Simulation summary

Ba3MgMn6Cu2As6Te2 (space group Imm2) by r2SCAN (remark: the magnetic order is undecided) => magnetization M 0.00 μB/atom
ScPt4Al (space group I4/mmm) by r2SCAN => heat of formation -1.14 eV per atom
Cu2GeMoO6 (space group P-1) by r2SCAN => magnetization M 0.00 μB/atom
Al4Cr4V3Nb (space group P4mm) by r2SCAN => bulk modulus K 121 GPa
Mg2ScSi2 (space group P63/mmc) by r2SCAN => V/N 24.5 A^3/atom
TiMgAc2O6 (space group R-3) by r2SCAN => magnetization M 0.00 μB/atom
LaF2 (space group I4/mmm) by r2SCAN => crystal density 5.83 g cm⁻³, energy relative to competing phases 215 meV/atom, cohesive energy 5.69 eV per atom, density of states at the Fermi energy 0.28 per eV per atom
Mg6Ni18Ge8Si7 (space group Pm-3), no spin by r2SCAN => V/N 12.7 A^3/atom
Cu2Se3 (space group Cmc21) by r2SCAN+rVV10 => heat of formation -0.15 eV per atom
As4Te4 (space group P21/c), (12-1) slab by r2SCAN+rVV10 => surface energy per unit area 0.26 J/m2
VGaCuO5 (space group Pnma), transition: Néel by HSE06 fit to orders, Monte Carlo => antiferromagnetic ordering temperature T_N by HSE06 total-energy mapping 11 K
InGaTe2 (space group I4/mcm) by LDA => bulk modulus K 33 GPa
K3OsNb2O9 (space group P-3m1) by r2SCAN => magnetisation with non-collinear order allowed 0.00 T, resultant moment per magnetic site with spin orientations relaxed 0.00 Bohr magnetons
Sn3SbAs (space group P-3m1) by r2SCAN+rVV10 => heat of formation 0.04 eV per atom
MoRuAl2Se6 (space group P-1), without spin polarization by r2SCAN+rVV10 => crystal density 5.45 g cm⁻³, cohesive energy 4.21 eV per atom
Nb5O7 (space group Cmmm) by r2SCAN => bulk modulus K 220 GPa
K8SrCdW4ReO24As (space group P1) by r2SCAN => crystal density 4.20 g cm⁻³, energy relative to competing phases 37 meV/atom, cohesive energy 5.24 eV per atom
Nb2Ti7Mn2N9 (space group I4/mmm) by r2SCAN => V/N 10.1 A^3/atom
Fe6Ca5O14 (space group R-3) by r2SCAN => V/N 13.8 A^3/atom
GaIrBa (space group P4/nmm), start: HSE06 by G0W0@HSE06 with spin-orbit coupling => G0W0 class margin 0.42 eV, E_inv (G0W0, negative for inverted bands) 0.42 eV, lasting inversion energy from one-shot GW 0.42 eV
UMnO4 (space group Imma) by r2SCAN+U => calculated minimum direct band gap 0.77 eV
CuTl3TeSe (space group I213), (211) slab by r2SCAN+rVV10 (remark: perhaps lowered by a distortion) => surface energy per unit area 0.20 J/m2
Ni2FeRe (space group P-1) by r2SCAN => V/N 11.9 A^3/atom
Mn3YO5 (space group P3m1) by r2SCAN => heat of formation -2.49 eV per atom